According to r2SCAN+rVV10, the (331) facet of La₂Ce₂O₇ (lanthanum cerate) [Fd3̄m] has an E_surf of 1.10 J/m^2. According to PBEsol, the (10-13) surface of YPd2Ga [P63/mmc] has an E_surf of 1.35 J/m^2. According to r2SCAN, a Ba₃SrRu₂O₉(0001) slab [P6₃/mmc] (remark: may be polar) has an E_surf of 1.13 J/m^2. At the r2SCAN+rVV10 level, a Sc₂NiGe₆(001) slab [Cmce] (spin-paired calculation) shows an E_surf of 1.34 J/m^2. At the r2SCAN level, a SrCu₄Al(110) slab [Cmmm] shows an E_surf of 1.01 J/m^2. At the r2SCAN level, a TlBa₆Lu₂Ta₃O₁₈(112̄) slab [C2/m] shows an E_surf of 1.23 J/m^2. At the r2SCAN+rVV10 level, a PdRuTe₄(010) slab [P2₁/c] shows an E_surf of 0.65 J/m^2. At the r2SCAN+rVV10 level, the (100) surface of HfS2 [Ibam] shows an E_surf of 0.08 J/m^2. According to r2SCAN, the (001) surface of ScZr3N5 [Cm] has an E_surf of 1.35 J/m^2. At the r2SCAN level, an YPt₄Cu₆Au₂(101) slab [Immm] shows an E_surf of 1.49 J/m^2. At the r2SCAN level, the (010) surface of CuHg2InS4 [Pmn21] shows an E_surf of 0.25 J/m^2. According to PBEsol, a Ti₁₀O₁₉(010) slab [C2/m] has an E_surf of 0.71 J/m^2. At the r2SCAN level, the (11-21) surface of Zr6NiSb2 [P-62m] (no spin) shows an E_surf of 1.65 J/m^2. At the r2SCAN level, the (211) surface of CaCuAl [Imma] shows an E_surf of 0.91 J/m^2. At the r2SCAN level, the (40-41) surface of Ta4CN3 [P-6m2] shows an E_surf of 2.95 J/m^2. At the r2SCAN level, an α-boron oxide(101̄1) slab shows an E_surf of 0.38 J/m^2. Experimentally, B2O3 (phase not stated) has a mean surface energy of 0.096 J/m² (solid). At the r2SCAN level, a Nb₂WB₂(221) slab [P4/mbm] shows an E_surf of 3.56 J/m^2. According to r2SCAN, a Zr₁₁NbSn₆(112̄2) slab [P3̄1m] has an E_surf of 1.50 J/m^2. At the r2SCAN level, a Cd₂SnSiP₄(100) slab [I4̄] shows an E_surf of 0.90 J/m^2. According to PBEsol, a TaGa₂Si(201) slab [Cmmm] (remark: perhaps lowered by a distortion) has an E_surf of 0.83 J/m^2. At the r2SCAN level, a TaZn₂Ga(112) slab [I4/mmm] shows an E_surf of 1.44 J/m^2. At the r2SCAN+rVV10 level, a Li₄Hg₂₉Mn₂Se₃₂(110) slab [Cmm2] shows an E_surf of 0.29 J/m^2. According to r2SCAN, an Ag₅Hg₂In₅(SO₄)₁₂(101̄) slab [P2/m] has an E_surf of 0.41 J/m^2. At the r2SCAN level, a PtGaSi(011̄2) slab [R3̄m] shows an E_surf of 1.01 J/m^2. At the r2SCAN level, the (001) surface of TlCu2Se2 [I4/mmm] (another cut) shows an E_surf of 0.35 J/m^2. According to r2SCAN, the (100) surface of CsNbN2 [I-42d] has an E_surf of 1.34 J/m^2. According to r2SCAN, a Re₇MnB₁₆(202̄1) slab [P6̄m2] (spin-paired calculation) has an E_surf of 3.86 J/m^2. According to r2SCAN+rVV10, a KSc₃O₅(103) slab [Pnma] has an E_surf of 1.02 J/m^2. According to r2SCAN+rVV10, a SrCaHf₂O₆(100) slab [P4₂/nmc] has an E_surf of 1.52 J/m^2. According to r2SCAN+rVV10, a Cu3Au-type MgPt₃(211) slab has an E_surf of 2.21 J/m^2. According to r2SCAN, a Ca₃Ga₂Te₂O₁₂(110) slab [I4̄2d] (remark: may be polar) has an E_surf of 1.14 J/m^2. At the r2SCAN level, the (321) surface of Zr4MoGe3 [I4/mcm] shows an E_surf of 1.90 J/m^2.